Hf2Pt3Se10 (space group P-3m1, #164) by PBE+D3(BJ) => V/N 21.8 Å³ per atom
In7GaP6As2 (space group Pm, #6) by RPBE => me* 0.06 m0
TaV2MoCN3 (space group P3m1, #156), (0001) biaxial strain, ε = +1.2% by DFT (PBE) => cell parameter a 2.883 Å, c-axis lattice parameter 11.04 Å, crystallographic density Dx 9.046 g/cm3, average nearest-neighbor distance ⟨dNN⟩ 2.132 Å, shortest Mo–X distance (X in the first shell) 2.178 Å, maximum distance from Mo to its first-shell neighbors 2.210 Å
In2AlAsSb2 (space group Imm2) by DFT-LDA (remark: doubtful: the gap is so narrow that the bands may be crossed or inverted) => computed direct gap Eg,dir 0.120 eV
Nb7Co6 (space group R-3m), +1.5% biaxial strain in the (0001) plane by DFT (PBE) => computed VBM–CBM gap 0.00 eV
Zr2InS3 (space group P-3m1, #164) by DFT-LDA => computed VBM–CBM gap 0.00 eV
Cd7SSe2Te4 (space group Cm), +0.8% biaxial strain in the (001) plane by SevenNet-0 (machine-learned potential) => V/N 33.0 Å³ per atom
Ge3C (space group P3m1, #156) by GFN1-xTB (tight binding) (remark: without LO-TO splitting) => maximum zone-center phonon frequency (no LO-TO splitting) 500 cm^-1